{"compound": "otherwise H-passivated Si(001)-(2×1) surface", "system": "band of the scissor of SiH2 bonded to C and Cl (one mode per cell) at the reacting site after the step SiH2Cl2(g) → SiH2Cl* + Cl* (at the two atoms of one dimer (bare Si and bare C)), A_cell = 2.4 nm²", "method": "PBEsol", "remark": "not checked against measurements; the product may have lower forms; rough, from few k-points", "infrared intensity (per cell, summed over both in-plane directions) [km/mol]": 150}
{"compound": "Ru(0001) with no preadsorbed species", "system": "band of the Ru-O stretch of O bonded to Mo and Ru (mixed with the skeletal bend at Mo bonded to Cl, two O and three Ru; Mo-Cl stretch of Cl bonded to Mo; the higher in wavenumber of 2 such; one mode per cell) at the reacting site after the step MoO2Cl2 → MoO2Cl* + Cl*, A_cell = 1.0 nm²", "method": "r2SCAN+rVV10", "remark": "not checked against measurements; the product may have lower forms", "infrared intensity (per cell, field normal to the surface) [km/mol]": 22}
{"compound": "HfO₂ (amorphous, surface OH: 6.7 nm⁻²)", "system": "band of the O-H stretch of OH bonded to two Hf (the 3rd highest in wavenumber of 3 such; one mode per cell), A_cell = 1.2 nm²", "method": "r2SCAN+rVV10", "remark": "not checked against measurements; one small patch, and a learned potential made the glass", "infrared intensity (per cell, field normal to the surface) [km/mol]": 5.3}
{"compound": "β-Si3N4(0001) with 6.0 NH2 and 6.0 NH per nm²", "system": "band of the Si-H stretch of SiH3 bonded to N (2 modes per cell) at the reacting site after the step N-H* + SiH3(NiPr2) → N-SiH3* + HNiPr2, 1.5 nm² cell", "method": "PBEsol", "remark": "not checked against measurements; the product may have lower forms", "infrared intensity (per cell, field normal to the surface) [km/mol]": 55}
{"compound": "SiO₂ (amorphous, surface OH: 4.1 nm⁻²)", "system": "band of the O-H stretch of hydrogen-bonded OH bonded to Si (the lower in wavenumber of 2 such; one mode per cell) at the reacting site after the step O-H* + SiMe3Cl → O-SiMe3* + HCl, A_cell = 1.5 nm²", "method": "PBEsol", "remark": "not checked against measurements; one small patch, and a learned potential made the glass; the product may have lower forms; rough, from few k-points", "infrared intensity (per cell, summed over both in-plane directions) [km/mol]": 2600}
{"compound": "Ge(100)-(2×1), with one H on each dimer atom", "system": "band of the symmetric C-H stretch of CH3 bonded to C (3 modes per cell) at the reacting site after the step Ge-H* + Hf(NEtMe)4 → Ge-Hf(NEtMe)3* + HNEtMe, 1.3 nm² cell", "method": "PBEsol", "remark": "not checked against measurements; the product may have lower forms; rough, from few k-points", "infrared intensity (per cell, summed over both in-plane directions) [km/mol]": 20}
{"compound": "AlN(101̄0) fully covered with Al–NH₂ and N–H groups (one adsorbate per top-layer Al or N)", "system": "band of the symmetric N-H stretch of weakly hydrogen-bonded NH2 bonded to Al (3 modes per cell) at the reacting site after the step N-H* + HfCl4 → N-HfCl3* + HCl, A_cell = 0.9 nm²", "method": "PBEsol", "remark": "not checked against measurements; the product may have lower forms; rough, from few k-points", "infrared intensity (per cell, summed over both in-plane directions) [km/mol]": 170}
{"compound": "clean α-Al₂O₃(0001) surface", "system": "band of the symmetric N-C stretch of CH3 bonded to N (mixed with the rock of CH3 bonded to N; one mode per cell) at the reacting site after the step SiMe3(NMe2) → SiMe3* + NMe2*, A_cell = 1.4 nm²", "method": "PBEsol", "remark": "not checked against measurements; the product may have lower forms", "infrared intensity (per cell, field normal to the surface) [km/mol]": 40}